Computed values

* C (space group Immm): strained cells' levels (r2SCAN, without spin-orbit coupling) electrons' deformation potential 1.8 eV